## RuPt2Al4(11-20) surface in R-3m, #166, 10.5 Å thick layer
r2SCAN meta-GGA results
vacuum work function: 4.90 eV

## ordered Y2Si0.5Ge0.5Te in P2/m, #10, substitutional As impurity at the Te site (site 1 of 2), 1 in every 8 substituted
r2SCAN meta-GGA results
a-axis lattice constant: 7.322 Å
length of lattice vector b: 4.221 Å
unit-cell parameter c: 7.476 Å
average distance from the dopant site to its 6 nearest neighbors: 3.006 Å
relative change in volume per atom: -1.424 %

## ScPtSn(10-10) surface in P6_3mc, #186, 7.8 Å thick layer
r2SCAN+SOC results
density of states N(E) averaged over approximately EF ± 0.2 eV: 0.730 states/eV per atom

## Ru7B3 in P6_3mc, #186, substitutional Cd impurity at the Ru site (site 1 of 3), 1 in every 28 substituted
MACE-MPA-0 (machine-learned potential) results
substitution energy: 1.54 eV

## Fe8Ga(110) surface in I4/mmm, #139, 17.9 Å thick layer
BEEF-vdW results
vacuum work function: 4.86 eV

## tin dioxide in P-3m1, #164, freestanding sheet, 3 layers thick
r2SCAN+D3(BJ) results
cleaving energy: 0.34 J m⁻²

## RuNiAl12 in Amm2, #38, neutral H in an interstitial position, 28-atom host supercell, chemical potentials taken from the elemental phases
MS2 results
remark: doubtful: it includes the strain energy of another functional's geometry
E_f: 0.65 eV

## YbPt3 in Pm-3m, (111) surface, 9.3 Å film
DFT (PBEsol) results
vacuum work function: 4.19 eV